DFT results

[PBEsol] antifluorite Li2O, +2.4% [110] uniaxial strain, lateral dimensions fixed: mean NN distance = 1.981 Å, d_min(O–first shell) = 1.981 Å, longest O bond length in the first coordination shell = 2.013 Å
[r2SCAN] Mo5Lu (space group P4/mmm), +1% [100] uniaxial strain, lateral dimensions fixed: mean NN distance = 2.755 Å, d_min(Mo–first shell) = 2.691 Å, longest Mo bond length in the first coordination shell = 3.212 Å
[r2SCAN] half-Heusler CoTiSb, -3% [110] uniaxial strain, lateral dimensions fixed: mean NN distance = 2.485 Å, d_min(Co–first shell) = 2.477 Å, longest Co bond length in the first coordination shell = 2.541 Å
[r2SCAN] MnZr3O (space group Pm-3m), -3% [110] uniaxial strain, lateral dimensions fixed: mean NN distance = 2.370 Å, d_min(O–first shell) = 2.191 Å, longest O bond length in the first coordination shell = 2.224 Å
[r2SCAN] ZnPdAgMg (space group F-43m), keeping the MgRhPdZn lattice: mean NN distance = 2.642 Å, mean bond length between the Ag site and its 8 nearest neighbours = 2.642 Å
[PBEsol] LaY2Mg3 (space group P4/mmm), keeping the Mg3Y2Sc lattice: mean NN distance = 3.182 Å, mean bond length between the La site and its 8 nearest neighbours = 3.279 Å
[r2SCAN] CuCd2Ti6 (space group Fmmm), +2.25% [010] uniaxial strain, lateral dimensions fixed: mean NN distance = 2.789 Å, d_min(Cu–first shell) = 2.776 Å, longest Cu bond length in the first coordination shell = 3.041 Å
[r2SCAN] IrCuAl2 (space group P-6m2), on the lattice of NiCuAl2: mean NN distance = 2.507 Å, mean bond length between the Ir site and its 12 nearest neighbours = 2.639 Å
[r2SCAN] BiZnAsSe (space group R3m), keeping the ZnInAsSe lattice: mean NN distance = 2.497 Å, mean bond length between the Bi site and its 4 nearest neighbours = 2.815 Å
[r2SCAN] rock-salt InSe (space group Fm-3m), +1.5% biaxial strain in the (001) plane (remark: doubtful: the k-mesh, or the interpolation on it, may be too coarse): mean NN distance = 2.879 Å, d_min(Se–first shell) = 2.879 Å, lattice strain perpendicular to the (001) planes = -1.778 %
[r2SCAN] Al4InSb5 (space group Cm), keeping the GaAl4Sb5 lattice: mean NN distance = 2.652 Å, mean bond length between the In site and its 4 nearest neighbours = 2.780 Å
[r2SCAN] L12 MnNi3 (space group Pm-3m), +2% uniaxial strain along [001], other dimensions held: mean NN distance = 2.509 Å, d_min(Ni–first shell) = 2.509 Å, longest Ni bond length in the first coordination shell = 2.534 Å